Simulation summary

## CuCrF6 (R-3), element: Cu
PBEsol+U+V (U and V by linear response) results
largest atomic magnetic moment from PBEsol+U+V: 2.33 Bohr magnetons

## MnFe2O3(OH)3 (Pmn2_1), element: Mn
PBEsol+U+V (U and V by linear response) results
largest atomic magnetic moment from PBEsol+U+V: 3.85 Bohr magnetons

## manganese dioxide (P2/m), element: Mn
PBEsol+U+V (U and V by linear response) results
largest atomic magnetic moment from PBEsol+U+V: 2.91 Bohr magnetons

## SrCuO2 (Cmcm), element: Cu
PBEsol+U+V (U and V by linear response) results
largest atomic magnetic moment from PBEsol+U+V: 0.62 Bohr magnetons

## FeHfF6 (Immm)
PBEsol+U+V (U and V by linear response) results
largest atomic magnetic moment from PBEsol+U+V: 3.48 Bohr magnetons

## double perovskite Ba2CoWO6
PBEsol+U+V (U and V by linear response) results
largest atomic magnetic moment from PBEsol+U+V: 2.65 Bohr magnetons

## Ca2CrVO6 (Ima2), element: Cr
PBEsol+U+V (U and V by linear response) results
largest atomic magnetic moment from PBEsol+U+V: 2.39 Bohr magnetons

## Ca2Co3Fe2O10 (C2), element: Fe
PBEsol+U+V (U and V by linear response) results
largest atomic magnetic moment from PBEsol+U+V: 3.86 Bohr magnetons

## cobalt aluminate spinel, element: Co
PBEsol+U+V (U and V by linear response) results
largest atomic magnetic moment from PBEsol+U+V: 2.50 Bohr magnetons

## AgCoCrS3 (P3m1), element: Co
PBEsol+U+V (U and V by linear response) results
largest atomic magnetic moment from PBEsol+U+V: 3.07 Bohr magnetons

## Mn7O6F2 (Imm2), element: Mn
PBEsol+U+V (U and V by linear response) results
largest atomic magnetic moment from PBEsol+U+V: 4.18 Bohr magnetons

## NaCoAlF6 (R3)
PBEsol+U+V (U and V by linear response) results
largest atomic magnetic moment from PBEsol+U+V: 2.64 Bohr magnetons

## Na2RuTaO6 (P21/c), element: Ru
PBEsol+U+V (U and V by linear response) results
largest atomic magnetic moment from PBEsol+U+V: 1.49 Bohr magnetons

## Zn2Fe3O6 (C2/m), element: Fe
PBEsol+U+V (U and V by linear response) results
largest atomic magnetic moment from PBEsol+U+V: 3.90 Bohr magnetons

## CsCoO2 (I-42d), element: Co
PBEsol+U+V (U and V by linear response) results
largest atomic magnetic moment from PBEsol+U+V: 2.70 Bohr magnetons

## Li4IrO4 (Pmmm), element: Ir
PBEsol+U+V (U and V by linear response) results
largest atomic magnetic moment from PBEsol+U+V: 1.01 Bohr magnetons